DFT results

formula, symmetry, system, method, remark, result
Ca3Hf3Cd2C2, "P-4m2, no. 115", -1.5% biaxial strain parallel to (001), DFT-r2SCAN, "doubtful: the average over energy may be far from the value at the Fermi level itself, and can even change the other way", density of states within about 0.2 eV of the Fermi level 0.745 states/eV per atom
ordered Ga0.75Al0.25, "I4/mmm, no. 139", at a pressure of 16 GPa, r2SCAN+rVV10, -, density of states within about 0.2 eV of the Fermi level 0.365 states/eV per atom
dimolybdenum nitride, "I4_1/amd, no. 141", +2.4% biaxial strain parallel to (001), DFT-PBE, -, density of states within about 0.2 eV of the Fermi level 0.673 states/eV per atom
PtPdSi2, "Pmn2_1, no. 31", +0.5% uniaxial strain parallel to [100], DFT-PBEsol, -, "density of states within about 0.2 eV of the Fermi level 0.249 states/eV per atom; energy relative to the unstrained cell 0.092 meV/atom; uniaxial stress, positive in tension 0.620 GPa"
HfMoN2, "P-3m1, no. 164", -0.8% biaxial strain parallel to (11-20), DFT-PBE, -, "density of states within about 0.2 eV of the Fermi level 0.293 states/eV per atom; mean Fermi velocity 3.714 10⁵ m/s; energy relative to the unstrained cell 2.823 meV/atom; mean in-plane stress, positive in tension -5.214 GPa"
PtPd2NiSi4, "Pm, no. 6", +1.5% uniaxial strain parallel to [010], DFT-PBEsol, -, density of states within about 0.2 eV of the Fermi level 0.288 states/eV per atom
Ni2InSb, "Pmn2_1, no. 31", -1.5% uniaxial strain parallel to [001], DFT-r2SCAN, -, density of states within about 0.2 eV of the Fermi level 0.385 states/eV per atom
CrTaN2, "R-3m, no. 166", -, DFT-PBEsol, -, density of states within about 0.2 eV of the Fermi level 0.483 states/eV per atom; mean Fermi velocity 5.358 10⁵ m/s; spin polarisation near the Fermi level -6.24 %; largest spin moment on one atom 1.876 μB
Pt3NiGeSi3, "Pm, no. 6", -, r2SCAN+rVV10, -, density of states within about 0.2 eV of the Fermi level 0.286 states/eV per atom
MoRu, "P4/mmm, no. 123", in the unit cell of NbRu, revPBE+SOC, -, density of states within about 0.2 eV of the Fermi level 1.684 states/eV per atom; mean Fermi velocity 3.767 10⁵ m/s
Zr4ZnPbC2, P-6m2, -, DFT-PBEsol, -, density of states within about 0.2 eV of the Fermi level 0.532 states/eV per atom
InAlNSb, "Pm, no. 6", +0.8% biaxial strain parallel to (001), PBE+D3(BJ), -, "density of states within about 0.2 eV of the Fermi level 0.283 states/eV per atom; energy relative to the unstrained cell 1.143 meV/atom; mean in-plane stress, positive in tension 1.218 GPa"
FePtNi, "P3m1, no. 156", +1.6% biaxial strain parallel to (11-20), DFT-PBEsol, -, density of states within about 0.2 eV of the Fermi level 0.878 states/eV per atom; mean Fermi velocity 3.958 10⁵ m/s; spin polarisation near the Fermi level -58.49 %; largest spin moment on one atom 2.797 μB
FeNiB2, "Pmn2_1, no. 31", +1.5% uniaxial strain parallel to [100], DFT-r2SCAN, doubtful, density of states within about 0.2 eV of the Fermi level 0.247 states/eV per atom
ZnPbPSb, "I2_12_12_1, no. 24", -, DFT-PBEsol, doubtful, density of states within about 0.2 eV of the Fermi level 0.128 states/eV per atom
C15 HfV2, -, -, DFT-r2SCAN, -, density of states within about 0.2 eV of the Fermi level 2.422 states/eV per atom
MnCoSeTe, "P3m1, no. 156", "+1.5% strain along [0001], no Poisson relaxation", DFT-PBEsol, -, "density of states within about 0.2 eV of the Fermi level 0.823 states/eV per atom; mean Fermi velocity 3.051 10⁵ m/s; spin polarisation near the Fermi level -10.76 %; largest spin moment on one atom 3.399 μB; energy relative to the unstrained cell 1.447 meV/atom; uniaxial stress, positive in tension 1.802 GPa"
Sc2PBr2Cl, Pmmm, +2% biaxial strain in the (010) plane, DFT-PBE, -, "density of states within about 0.2 eV of the Fermi level 0.346 states/eV per atom; energy relative to the unstrained cell 8.428 meV/atom; mean in-plane stress, positive in tension 2.659 GPa"
RhCu2, "P-3m1, no. 164", -, LAK, -, density of states within about 0.2 eV of the Fermi level 0.772 states/eV per atom
Ru2NiAl3, "Cmmm, no. 65", -, DFT-r2SCAN, "doubtful: the average over energy may be far from the value at the Fermi level itself, and can even change the other way", density of states within about 0.2 eV of the Fermi level 0.228 states/eV per atom
ScZrCo4, F-43m, -, WC, -, density of states within about 0.2 eV of the Fermi level 1.049 states/eV per atom
ScCd2, "Fd-3m, no. 227", in the unit cell of ScAl2, DFT-PBE, -, density of states within about 0.2 eV of the Fermi level 1.091 states/eV per atom
InGaCuO4, "R3m, no. 160", -0.75% uniaxial strain parallel to [11-20], r2SCAN+D4, -, density of states within about 0.2 eV of the Fermi level 0.175 states/eV per atom; spin polarisation near the Fermi level -95.54 %; largest spin moment on one atom 0.672 μB
FeNiP2Br2, "Pm, no. 6", "under biaxial strain of -3.6% in the (001) plane, other dimensions fixed", DFT-PBEsol, -, "density of states within about 0.2 eV of the Fermi level 0.543 states/eV per atom; energy relative to the unstrained cell 28.00 meV/atom; mean in-plane stress, positive in tension -8.095 GPa"
ordered Hf0.5Zr0.5N, "C2/m, no. 12", +1.6% biaxial strain parallel to (010), DFT-PBEsol, -, "density of states within about 0.2 eV of the Fermi level 0.313 states/eV per atom; energy relative to the unstrained cell 9.578 meV/atom; mean in-plane stress, positive in tension 8.267 GPa"
WCrSb2, P-6m2, -, DFT-PBE, not the ground state, density of states within about 0.2 eV of the Fermi level 0.646 states/eV per atom; mean Fermi velocity 2.884 10⁵ m/s; spin polarisation near the Fermi level -7.11 %; largest spin moment on one atom 2.828 μB
TiVSi4, Amm2, -, DFT-PBE, -, density of states within about 0.2 eV of the Fermi level 0.489 states/eV per atom
Ge2Ga2Te5, "R3m, no. 160", -, DFT (LDA), doubtful, density of states within about 0.2 eV of the Fermi level 0.269 states/eV per atom
Ni3Au3Sn2, "R-3m, no. 166", +3% biaxial strain parallel to (10-10), DFT-PBEsol, -, "density of states within about 0.2 eV of the Fermi level 0.451 states/eV per atom; energy relative to the unstrained cell 4.999 meV/atom; mean in-plane stress, positive in tension 2.459 GPa"
CoNi2Cu2, "R3m, no. 160", +1.5% biaxial strain parallel to (0001), DFT-PBEsol, -, "density of states within about 0.2 eV of the Fermi level 0.992 states/eV per atom; spin polarisation near the Fermi level -52.73 %; largest spin moment on one atom 1.674 μB; energy relative to the unstrained cell 6.063 meV/atom; mean in-plane stress, positive in tension 5.790 GPa"
PtPd, "P4/mmm, no. 123", in the unit cell of FePd, WC, -, density of states within about 0.2 eV of the Fermi level 1.505 states/eV per atom; mean Fermi velocity 4.068 10⁵ m/s
silver cobalt oxide, "P4/mmm, no. 123", at a pressure of 16 GPa, DFT-PBEsol, not the ground state, density of states within about 0.2 eV of the Fermi level 1.163 states/eV per atom; mean Fermi velocity 2.082 10⁵ m/s; spin polarisation near the Fermi level -73.88 %; largest spin moment on one atom 2.528 μB